Computed values

FeW3 in Fm-3m by r2SCAN → formation energy per atom 0.20 eV/atom
HfNbRuNi in P4mm by M06-SX → average electron speed at the Fermi level 6.002 10⁵ m/s
21R-SiC, under +4.5% shear between [1-100] and [0001] by HSE06 → computed energy band gap 2.53 eV [measured: unstrained SiC (21R, R3m): band gap 2.86 eV (exciton energy gap, at 4.2 or 6 K)]
tetragonal urea (CH4N2O), under 4 GPa pressure by TASK → m_e* 2.46 mₑ